Simulation summary

1. fluorite-type cobalt disilicide: GGA-PBE density of states within about 0.2 eV of the Fermi level 0.339 states/eV per atom, mean Fermi velocity 7.492 10⁵ m/s
2. Au$_{3}$Li, (111) slab, thickness of about 9 Å, with substitution of the outermost Au by Al: DFT-LDA calculated band gap 0.00 eV
3. monoclinic ZnBa$_{2}$O$_{3}$(001) surface in C2/c, #15, t$_{film}$ = 6.2 Å: revTPSS calculated band gap 2.39 eV
4. wurtzite aluminum nitride, O-for-N substitution, 1 out of 24: DFT-LDA (remark: doubtful: it includes the strain energy of another functional's geometry) substitution energy 0.24 eV
5. monoclinic Pt$_{7}$PdGe$_{4}$Si$_{4}$ in Cm, #8: DFT-LDA density 12.80 g/cm³, mean distance to the nearest neighbour 2.425 Å, lattice constant a 11.95 Å, lattice constant b 7.236 Å, lattice constant c 5.628 Å, β of the conventional cell 90.32 °
6. Ruddlesden-Popper ZrBa$_{2}$O$_{4}$(001) surface, t$_{film}$ = 13.4 Å: vdW-DF-cx electron affinity 0.38 eV
7. monoclinic Bi$_{3}$SbSe$_{3}$Te$_{3}$(010) surface in Cm, #8, t$_{film}$ = 8.5 Å: SCAN ionization energy 5.01 eV
8. hexagonal MoNbN$_{2}$ in P$\bar{6}$m2, #187, W-for-Mo substitution, 1 out of 9: GGA-PBEsol density of states within about 0.4 eV of the Fermi level 0.412 states/eV per atom